Relaxed structures from a DFT study of interstitial N at the C core of the Frank partial of vacancy type in SiC (P63mc)

They can include metastable forms and reference structures, such as a clean host or a free molecule. Learned potentials proposed many of the starting structures, and made any amorphous part.

The defect in the dipole's cell (C360NSi360, net moment 1 μB), relaxed in r2SCAN:
721
Lattice="15.9459 -19.0004 0.0069 16.0182 19.0004 0.1043 0 0 12.3107" pbc="T T T"
Si 17.689 -13.527 0.03
C 17.71 -11.613 0.041
Si 15.935 -10.96 0.027
C 15.941 -9.07 0.036
C 14.215 -6.501 0.036
C 10.754 -3.771 0.034
Si 21.256 -10.849 0.067
C 21.255 -8.971 0.064
Si 19.475 -8.415 0.057
Si 24.803 -8.032 0.071
C 19.49 -6.533 0.069
Si 15.994 -5.929 0.057
Si 21.244 -5.854 0.076
C 16.051 -4.061 0.083
C 21.263 -3.99 0.091
Si 12.575 -3.358 0.069
Si 17.808 -3.433 0.096
C 17.885 -1.562 0.13
C 12.708 -1.527 0.137
Si 16.143 -0.937 0.128
Si 21.362 -0.909 0.143
Si 14.365 1.537 0.149
C 8.908 2.85 0.093
Si 5.31 3.076 0.065
C 14.273 3.4 0.127
C 19.479 3.422 0.142
Si 10.685 3.72 0.116
Si 21.235 3.989 0.141
Si 16.013 4.052 0.129
C 5.336 4.973 0.056
C 10.665 5.591 0.101
Si 7.1 5.785 0.088
C 21.263 5.848 0.106
C 15.996 5.926 0.111
Si 12.44 6.365 0.105
Si 17.758 6.571 0.109
C 7.119 7.68 0.074
C 12.462 8.247 0.092
C 17.763 8.465 0.092
Si 10.658 8.683 0.086
Si 15.988 9.078 0.09
C 10.665 10.565 0.07
Si 10.992 -0.885 0.153
Si 8.926 0.929 0.178
C 10.907 0.9 0.177
C 16.111 0.928 0.154
Si 19.53 1.553 0.201
C 21.268 0.919 0.29
C 8.045 -3.401 1.396
Si 6.189 0.407 1.369
C 25.255 0.463 1.357
C 16.759 -16.738 1.526
C 13.222 -14.04 1.525
Si 15.017 -13.482 1.545
C 9.725 -11.114 1.524
Si 13.282 -10.831 1.547
C 7.948 -8.41 1.503
Si 11.524 -8.175 1.536
C 11.548 -6.302 1.543
C 6.182 -5.685 1.491
Si 8.003 -5.278 1.462
C 2.648 -2.885 1.479
Si 4.49 -2.278 1.47
Si 24.232 -1.101 1.543
C 4.416 -0.315 1.5
Si 0.754 0.335 1.502
Si 27.177 0.53 1.501
Si 2.629 2.913 1.549
C 18.595 -14.167 1.57
Si 20.372 -13.45 1.607
C 15.038 -11.568 1.561
C 20.388 -11.541 1.604
Si 18.596 -10.967 1.587
C 18.6 -9.076 1.591
C 13.275 -8.945 1.555
C 23.928 -8.737 1.61
Si 16.832 -8.448 1.58
Si 22.124 -8.288 1.606
C 16.857 -6.563 1.594
C 22.127 -6.424 1.613
Si 18.62 -5.927 1.609
Si 13.359 -5.849 1.573
Si 23.874 -5.702 1.606
C 18.661 -4.057 1.63
C 13.428 -4.002 1.603
C 23.852 -3.884 1.601
Si 15.203 -3.423 1.623
Si 20.407 -3.397 1.636
Si 9.857 -3.071 1.565
Si 25.505 -2.972 1.6
C 29.114 -2.932 1.585
C 30.872 -0.301 1.586
C 6.254 2.414 1.567
C 27.354 2.518 1.584
Si 29.173 3.027 1.608
Si 7.998 3.316 1.633
Si 23.864 3.796 1.582
C 8.009 5.229 1.628
C 23.921 5.639 1.595
C 13.353 5.83 1.646
Si 25.743 5.993 1.612
Si 9.764 6.095 1.637
Si 15.111 6.531 1.646
Si 20.404 6.507 1.642
C 9.793 7.981 1.626
Si 7.981 8.388 1.616
C 15.118 8.42 1.632
C 20.412 8.389 1.625
Si 23.988 8.707 1.612
Si 13.326 8.938 1.628
Si 18.653 9.081 1.627
C 13.322 10.84 1.612
C 18.647 10.981 1.614
Si 11.515 11.3 1.607
Si 22.208 11.406 1.61
Si 16.865 11.638 1.612
C 11.503 13.215 1.597
C 16.855 13.562 1.598
Si 13.226 14.089 1.593
Si 18.657 14.186 1.597
Si 14.975 16.758 1.585
C 15.296 -1.558 1.661
C 20.498 -1.539 1.674
C 9.978 -1.237 1.717
Si 13.566 -0.928 1.664
Si 18.739 -0.933 1.674
C 13.532 0.916 1.682
C 18.687 0.93 1.727
Si 11.765 1.475 1.68
Si 16.947 1.561 1.694
C 11.643 3.3 1.657
C 16.88 3.437 1.67
C 22.079 3.359 1.685
Si 13.381 3.974 1.659
Si 18.626 4.056 1.675
C 18.628 5.932 1.651
C 8.758 -0.182 1.91
Si 22.158 1.516 1.869
C 7.358 -0.664 2.348
Si 24.469 1.274 2.84
Si 7.219 -2.538 2.877
C 14.026 -16.689 3.041
Si 8.857 -7.882 3.041
C 8.862 -5.998 3.014
Si 5.336 -4.944 3.028
C 5.371 -2.99 3.005
C 1.692 -0.31 3.038
Si 3.519 0.33 3.046
Si 15.853 -16.087 3.066
C 15.898 -14.163 3.084
Si 17.692 -13.533 3.107
Si 12.37 -13.303 3.064
C 17.71 -11.618 3.119
C 12.379 -11.394 3.081
Si 15.936 -10.962 3.104
Si 21.26 -10.857 3.146
Si 10.633 -10.587 3.066
C 15.942 -9.071 3.113
C 21.257 -8.975 3.142
C 10.609 -8.705 3.069
Si 14.186 -8.375 3.099
Si 19.477 -8.418 3.134
Si 24.804 -8.033 3.149
C 14.217 -6.501 3.111
C 19.492 -6.534 3.146
C 24.808 -6.163 3.144
Si 15.996 -5.93 3.133
Si 10.688 -5.612 3.075
Si 26.53 -5.265 3.142
C 10.754 -3.756 3.101
Si 12.582 -3.363 3.141
Si 22.999 -3.31 3.138
C 26.5 -3.336 3.137
Si 28.163 -2.332 3.118
C 23.16 -1.415 3.112
C 28.052 -0.271 3.066
Si 29.946 0.358 3.116
C 3.549 2.271 3.085
Si 5.344 2.993 3.108
C 24.684 3.09 3.102
Si 26.531 3.32 3.129
C 5.349 4.931 3.134
C 26.59 5.239 3.15
Si 23.063 6.321 3.144
C 23.069 8.191 3.149
C 10.666 10.563 3.148
Si 14.18 11.553 3.148
C 14.157 13.496 3.134
C 19.545 13.515 3.139
Si 15.941 14.192 3.136
C 15.912 16.123 3.125
Si 17.74 16.76 3.128
Si 21.245 -5.854 3.153
C 16.053 -4.062 3.157
C 21.263 -3.991 3.168
Si 17.81 -3.434 3.172
C 17.887 -1.562 3.205
C 12.731 -1.536 3.203
Si 11.025 -0.906 3.217
Si 16.146 -0.937 3.2
Si 21.362 -0.909 3.22
C 16.113 0.928 3.226
Si 14.369 1.54 3.216
C 8.954 2.838 3.183
C 14.272 3.402 3.202
C 19.478 3.422 3.219
Si 10.712 3.727 3.195
Si 21.234 3.989 3.218
Si 16.013 4.052 3.205
C 10.672 5.591 3.18
Si 7.102 5.764 3.161
C 21.263 5.848 3.184
C 15.996 5.927 3.189
Si 12.445 6.366 3.182
Si 17.759 6.572 3.187
C 7.121 7.668 3.154
C 12.464 8.247 3.17
C 17.764 8.466 3.17
Si 10.658 8.681 3.163
Si 21.318 8.953 3.16
Si 15.989 9.079 3.168
C 21.308 10.843 3.152
C 15.979 10.984 3.153
Si 19.547 11.592 3.151
C 11.043 0.89 3.264
Si 9.235 0.985 3.327
Si 19.529 1.553 3.278
C 21.267 0.919 3.367
C 25.254 0.463 4.434
Si 8.005 -5.259 4.531
C 8.048 -3.377 4.463
Si 6.253 0.333 4.464
C 16.763 -16.739 4.606
C 18.598 -14.174 4.646
C 13.221 -14.04 4.602
Si 15.016 -13.482 4.621
C 15.037 -11.568 4.637
C 9.724 -11.115 4.601
Si 13.282 -10.831 4.623
C 13.276 -8.944 4.631
C 7.947 -8.412 4.579
Si 11.525 -8.173 4.611
C 11.549 -6.3 4.614
Si 13.362 -5.852 4.648
C 6.186 -5.679 4.57
Si 9.864 -3.072 4.634
C 2.648 -2.886 4.562
Si 4.49 -2.293 4.555
Si 24.231 -1.101 4.621
C 4.464 -0.329 4.572
Si 0.775 0.334 4.577
Si 27.177 0.53 4.578
C 6.307 2.342 4.641
Si 2.635 2.904 4.621
Si 20.381 -13.472 4.671
C 20.391 -11.554 4.678
Si 18.599 -10.972 4.662
C 18.602 -9.079 4.668
C 23.929 -8.739 4.687
Si 16.834 -8.449 4.657
Si 22.125 -8.289 4.682
C 16.859 -6.564 4.671
C 22.127 -6.424 4.69
Si 18.621 -5.928 4.686
Si 23.875 -5.702 4.683
C 18.661 -4.058 4.706
C 13.434 -4.005 4.676
C 23.852 -3.883 4.679
Si 15.208 -3.425 4.698
Si 20.407 -3.397 4.713
Si 25.505 -2.971 4.677
C 29.117 -2.932 4.662
C 15.307 -1.561 4.736
Si 13.582 -0.932 4.738
Si 18.74 -0.934 4.75
C 30.884 -0.301 4.662
C 27.354 2.518 4.661
Si 29.173 3.027 4.684
Si 8.02 3.3 4.713
C 11.657 3.303 4.743
C 16.878 3.437 4.748
Si 23.864 3.795 4.66
Si 13.392 3.979 4.741
C 8.015 5.213 4.705
C 23.921 5.639 4.672
C 13.357 5.832 4.725
C 18.628 5.931 4.729
Si 25.742 5.993 4.69
Si 9.766 6.091 4.715
Si 15.114 6.533 4.725
Si 20.404 6.507 4.72
C 9.793 7.977 4.704
Si 7.981 8.383 4.691
C 15.119 8.421 4.71
C 20.412 8.389 4.703
Si 23.987 8.707 4.689
Si 13.326 8.938 4.706
Si 18.653 9.081 4.706
C 13.322 10.84 4.69
C 18.648 10.982 4.694
Si 11.516 11.299 4.685
Si 22.21 11.411 4.688
Si 16.866 11.638 4.69
C 11.504 13.215 4.675
C 16.855 13.563 4.678
Si 13.227 14.089 4.671
Si 18.658 14.185 4.677
Si 14.979 16.759 4.662
C 20.499 -1.539 4.751
C 10.045 -1.239 4.777
C 13.571 0.913 4.766
C 18.687 0.93 4.804
Si 11.831 1.486 4.782
Si 16.946 1.561 4.771
C 22.078 3.359 4.762
Si 18.625 4.055 4.753
C 8.837 -0.204 4.933
Si 22.157 1.515 4.947
C 7.498 -0.729 5.266
Si 24.469 1.273 5.918
Si 7.259 -2.506 5.974
C 14.026 -16.689 6.118
Si 15.852 -16.086 6.139
Si 12.37 -13.303 6.141
Si 10.633 -10.589 6.142
C 10.61 -8.707 6.144
Si 8.859 -7.885 6.114
C 8.867 -6.003 6.081
Si 10.693 -5.617 6.147
Si 5.348 -4.93 6.109
C 5.392 -2.964 6.089
C 1.716 -0.306 6.116
C 28.052 -0.27 6.141
Si 3.565 0.339 6.144
C 15.897 -14.162 6.159
Si 17.69 -13.532 6.177
C 17.709 -11.618 6.193
C 12.38 -11.395 6.158
Si 15.935 -10.962 6.18
Si 21.261 -10.856 6.214
C 15.943 -9.071 6.19
C 21.258 -8.975 6.217
Si 14.186 -8.376 6.175
Si 19.477 -8.417 6.211
Si 24.804 -8.033 6.225
C 14.219 -6.503 6.187
C 19.491 -6.534 6.224
C 24.808 -6.163 6.221
Si 15.997 -5.931 6.21
Si 21.245 -5.854 6.23
Si 26.53 -5.265 6.22
C 16.055 -4.063 6.234
C 21.262 -3.99 6.246
C 10.764 -3.761 6.17
Si 12.591 -3.367 6.215
Si 17.812 -3.434 6.249
Si 22.999 -3.31 6.216
C 26.5 -3.336 6.214
Si 28.163 -2.332 6.195
C 23.159 -1.415 6.19
Si 29.946 0.358 6.188
C 3.565 2.271 6.162
Si 5.366 2.959 6.192
C 24.684 3.09 6.179
Si 26.531 3.32 6.206
C 5.356 4.914 6.201
C 26.591 5.238 6.227
Si 7.104 5.757 6.233
Si 23.062 6.321 6.221
C 7.121 7.664 6.229
C 12.464 8.247 6.248
C 23.069 8.191 6.226
C 17.764 8.466 6.248
Si 10.658 8.68 6.24
Si 21.318 8.953 6.238
Si 15.989 9.079 6.246
C 10.666 10.563 6.225
C 21.309 10.843 6.229
C 15.979 10.984 6.232
Si 14.18 11.553 6.227
Si 19.551 11.597 6.229
C 14.157 13.497 6.213
C 19.553 13.523 6.218
Si 15.942 14.194 6.214
C 15.914 16.126 6.203
Si 17.744 16.764 6.208
C 17.892 -1.563 6.283
C 12.753 -1.541 6.277
Si 11.055 -0.911 6.291
Si 16.154 -0.938 6.278
Si 21.361 -0.909 6.298
C 11.063 0.888 6.332
C 16.122 0.927 6.309
Si 14.383 1.54 6.305
C 8.955 2.83 6.275
C 14.273 3.401 6.286
C 19.477 3.422 6.297
Si 10.715 3.727 6.279
Si 21.234 3.988 6.296
Si 16.015 4.053 6.286
C 10.672 5.59 6.26
C 21.263 5.847 6.261
C 15.997 5.927 6.267
Si 12.446 6.366 6.261
Si 17.759 6.572 6.265
C 21.265 0.918 6.445
Si 9.256 0.981 6.408
Si 19.527 1.552 6.357
C 8.077 -3.427 7.522
C 25.255 0.463 7.511
C 6.191 -5.682 7.647
Si 8.018 -5.288 7.606
C 2.652 -2.876 7.642
Si 4.497 -2.268 7.639
Si 0.759 0.336 7.642
C 16.762 -16.736 7.679
C 18.595 -14.165 7.717
C 13.222 -14.04 7.679
Si 15.017 -13.482 7.697
Si 20.37 -13.448 7.724
C 15.039 -11.568 7.715
C 20.387 -11.54 7.744
C 9.725 -11.115 7.678
Si 18.595 -10.966 7.735
Si 13.283 -10.832 7.701
C 18.599 -9.075 7.745
C 13.278 -8.946 7.709
C 7.949 -8.413 7.654
Si 16.832 -8.447 7.735
Si 11.527 -8.178 7.686
C 11.554 -6.308 7.687
Si 13.364 -5.855 7.725
Si 9.881 -3.089 7.705
C 29.115 -2.932 7.739
Si 24.231 -1.101 7.698
C 4.442 -0.299 7.717
C 30.876 -0.3 7.732
Si 27.177 0.53 7.654
C 27.354 2.518 7.738
Si 2.63 2.915 7.69
Si 23.864 3.795 7.737
C 23.921 5.639 7.75
Si 13.226 14.089 7.748
Si 14.976 16.759 7.738
C 23.929 -8.736 7.763
Si 22.124 -8.288 7.759
C 16.856 -6.562 7.75
C 22.127 -6.424 7.768
Si 18.619 -5.927 7.764
Si 23.874 -5.702 7.76
C 18.66 -4.057 7.786
C 13.439 -4.009 7.751
C 23.852 -3.883 7.756
Si 15.212 -3.427 7.775
Si 20.406 -3.397 7.792
Si 25.505 -2.972 7.754
C 15.317 -1.562 7.812
C 20.498 -1.539 7.83
C 10.055 -1.252 7.83
Si 13.596 -0.935 7.815
Si 18.738 -0.934 7.831
C 13.567 0.911 7.848
C 6.285 2.422 7.775
Si 29.173 3.027 7.76
Si 8.009 3.311 7.802
C 11.648 3.298 7.83
C 16.879 3.436 7.828
C 22.078 3.359 7.84
Si 13.388 3.977 7.824
Si 18.626 4.055 7.832
C 8.015 5.219 7.785
C 13.355 5.83 7.804
C 18.628 5.931 7.807
Si 25.743 5.993 7.767
Si 9.766 6.093 7.793
Si 15.113 6.532 7.804
Si 20.404 6.507 7.798
C 9.793 7.979 7.781
Si 7.981 8.389 7.764
C 15.118 8.42 7.788
C 20.412 8.389 7.78
Si 23.988 8.706 7.766
Si 13.326 8.938 7.784
Si 18.654 9.082 7.783
C 13.322 10.839 7.768
C 18.649 10.984 7.77
Si 11.515 11.3 7.762
Si 22.211 11.408 7.765
Si 16.867 11.64 7.768
C 11.503 13.216 7.752
C 16.858 13.566 7.755
Si 18.662 14.192 7.755
C 8.836 -0.212 7.927
C 18.687 0.929 7.885
Si 11.822 1.48 7.87
Si 16.947 1.56 7.855
C 7.476 -0.776 8.048
Si 22.157 1.515 8.024
Si 6.138 0.493 8.215
Si 7.263 -2.543 8.966
Si 24.47 1.273 8.995
C 14.025 -16.689 9.194
Si 15.851 -16.085 9.217
C 15.899 -14.161 9.237
Si 12.371 -13.304 9.219
C 12.381 -11.396 9.236
Si 10.635 -10.59 9.22
C 10.614 -8.709 9.222
Si 8.862 -7.893 9.192
C 8.874 -6.019 9.159
Si 10.699 -5.632 9.22
Si 5.349 -4.934 9.183
C 10.778 -3.784 9.237
C 5.397 -2.968 9.156
C 1.652 -0.304 9.19
C 28.051 -0.27 9.219
Si 3.451 0.335 9.217
C 3.547 2.298 9.246
Si 5.3 3.112 9.243
Si 17.69 -13.527 9.256
C 17.711 -11.613 9.271
Si 15.935 -10.96 9.258
Si 21.255 -10.849 9.292
C 15.941 -9.07 9.268
C 21.254 -8.971 9.295
Si 14.185 -8.374 9.255
Si 19.474 -8.414 9.289
Si 24.803 -8.032 9.302
C 14.215 -6.5 9.269
C 19.49 -6.532 9.302
C 24.807 -6.163 9.299
Si 15.994 -5.929 9.29
Si 21.244 -5.853 9.308
Si 26.529 -5.265 9.297
C 16.051 -4.061 9.316
C 21.263 -3.99 9.324
Si 12.598 -3.373 9.29
Si 17.809 -3.434 9.329
Si 22.999 -3.31 9.294
C 26.499 -3.336 9.292
Si 28.162 -2.333 9.272
C 12.767 -1.547 9.344
C 23.16 -1.415 9.268
Si 11.075 -0.926 9.345
Si 29.944 0.358 9.266
C 24.685 3.09 9.257
Si 26.531 3.32 9.284
C 5.33 4.993 9.271
C 26.591 5.238 9.305
C 10.664 5.585 9.339
Si 7.098 5.791 9.301
C 21.263 5.848 9.339
C 15.996 5.926 9.345
Si 23.063 6.321 9.299
Si 12.443 6.364 9.34
Si 17.759 6.571 9.343
C 7.118 7.683 9.302
C 12.462 8.245 9.325
C 23.07 8.191 9.304
C 17.764 8.466 9.325
Si 10.658 8.683 9.317
Si 21.318 8.952 9.315
Si 15.988 9.079 9.324
C 10.666 10.564 9.302
C 21.309 10.842 9.306
C 15.979 10.985 9.309
Si 14.18 11.553 9.304
Si 19.55 11.596 9.307
C 14.156 13.496 9.29
C 19.553 13.523 9.295
Si 15.941 14.193 9.291
C 15.909 16.123 9.281
Si 17.734 16.763 9.285
C 17.886 -1.562 9.365
Si 16.145 -0.939 9.363
Si 21.362 -0.909 9.376
C 11.027 0.874 9.407
C 16.113 0.927 9.392
Si 14.369 1.537 9.392
Si 19.53 1.552 9.436
C 8.904 2.797 9.371
C 14.273 3.399 9.364
C 19.479 3.422 9.375
Si 10.704 3.718 9.368
Si 21.235 3.989 9.374
Si 16.014 4.051 9.364
Si 9.211 0.914 9.48
C 21.267 0.918 9.523
C 8.085 -3.428 10.578
C 25.255 0.463 10.589
Si 5.995 0.702 10.601
C 7.95 -8.413 10.734
C 6.19 -5.685 10.722
Si 8.017 -5.291 10.671
C 2.654 -2.876 10.716
Si 4.502 -2.257 10.708
Si 0.743 0.337 10.734
Si 27.178 0.53 10.733
C 16.753 -16.735 10.759
C 18.592 -14.158 10.801
C 13.223 -14.04 10.757
Si 15.018 -13.482 10.776
Si 20.363 -13.432 10.826
C 15.039 -11.567 10.793
C 20.386 -11.531 10.832
C 9.726 -11.115 10.756
Si 18.593 -10.962 10.817
Si 13.283 -10.831 10.779
C 18.598 -9.073 10.823
C 13.276 -8.945 10.788
C 23.927 -8.734 10.842
Si 16.83 -8.446 10.813
Si 22.122 -8.287 10.838
Si 11.525 -8.176 10.768
C 16.855 -6.562 10.828
C 22.126 -6.423 10.845
C 11.548 -6.303 10.774
Si 13.359 -5.85 10.809
Si 18.618 -5.927 10.842
Si 23.874 -5.702 10.838
C 13.428 -4.002 10.84
C 23.852 -3.883 10.834
Si 9.904 -3.129 10.772
Si 25.505 -2.972 10.832
C 29.113 -2.933 10.817
Si 24.232 -1.101 10.776
C 4.351 -0.289 10.752
C 30.867 -0.301 10.816
C 27.354 2.518 10.816
N 6.148 2.664 10.794
Si 2.616 2.924 10.778
Si 29.173 3.027 10.839
Si 23.864 3.796 10.815
C 23.922 5.639 10.828
Si 25.743 5.993 10.845
Si 7.98 8.392 10.845
Si 23.988 8.706 10.845
C 13.321 10.839 10.845
C 18.648 10.983 10.847
Si 11.515 11.3 10.84
Si 22.21 11.406 10.842
Si 16.866 11.64 10.845
C 11.503 13.215 10.83
C 16.857 13.565 10.832
Si 13.225 14.089 10.826
Si 18.661 14.192 10.83
Si 14.973 16.758 10.817
C 18.66 -4.057 10.864
Si 15.203 -3.424 10.859
Si 20.406 -3.397 10.87
C 15.295 -1.559 10.899
C 20.498 -1.539 10.908
C 10.125 -1.318 10.874
Si 13.564 -0.934 10.908
Si 18.738 -0.934 10.909
C 13.533 0.911 10.93
Si 16.947 1.56 10.932
C 11.646 3.294 10.902
Si 8.002 3.374 10.88
C 16.88 3.437 10.905
C 22.079 3.359 10.918
Si 13.382 3.972 10.899
Si 18.627 4.055 10.909
C 7.998 5.251 10.851
C 13.353 5.828 10.881
C 18.628 5.931 10.885
Si 9.766 6.104 10.872
Si 15.111 6.53 10.881
Si 20.404 6.507 10.875
C 9.792 7.985 10.858
C 15.117 8.419 10.865
C 20.412 8.389 10.858
Si 13.325 8.937 10.861
Si 18.653 9.081 10.86
C 8.926 -0.397 10.971
C 18.687 0.93 10.962
Si 11.768 1.468 10.966
Si 22.158 1.516 11.102
C 7.673 -0.87 11.545
C 7.023 0.369 12.042
Si 7.296 -2.637 12.086
Si 24.47 1.273 12.073
C 8.86 -6.001 12.246
C 5.404 -2.972 12.232
C 14.024 -16.689 12.274
Si 15.849 -16.085 12.299
C 15.898 -14.161 12.317
Si 12.371 -13.303 12.297
C 12.381 -11.395 12.314
Si 10.634 -10.588 12.299
C 10.61 -8.705 12.302
Si 14.184 -8.374 12.333
Si 8.857 -7.884 12.273
Si 10.689 -5.622 12.314
Si 5.343 -4.94 12.258
C 23.16 -1.415 12.346
C 1.664 -0.304 12.275
C 28.049 -0.271 12.299
Si 3.479 0.334 12.296
Si 29.941 0.358 12.348
C 3.552 2.29 12.309
C 24.685 3.09 12.335
C 24.807 -6.163 12.377
Si 26.529 -5.265 12.375
Si 22.999 -3.31 12.372
C 26.499 -3.336 12.37
Si 28.161 -2.333 12.351
Si 26.531 3.32 12.362
C 26.591 5.238 12.383
Si 23.063 6.321 12.377
C 23.07 8.191 12.383
Si 21.318 8.952 12.393
C 21.309 10.841 12.383
C 15.978 10.984 12.386
Si 14.179 11.552 12.381
Si 19.549 11.594 12.383
C 14.156 13.495 12.367
C 19.55 13.52 12.37
Si 15.94 14.193 12.368
C 15.909 16.123 12.357
Si 17.735 16.763 12.361
